| Formula | Case | Theory | Remark | C_Q (e²qQ/h) of ¹⁷O [MHz] |
|---|---|---|---|---|
| amorphous InGaZnO4 of low density (4.75 g/cm³) | O atom (bonded to 3 In and 1 Ga; 3.29 Å from the defect) at an O vacancy (charge +2; the missing O was bonded to 1 In, 1 Ga and 1 Zn; nearest metals Zn at 2.3 Å, In at 3.3 Å, Ga at 3.3 Å and In at 3.6 Å) | HSE06 on r²SCAN geometries | such values missed their lab check; a learned potential made the glass | -4.26 |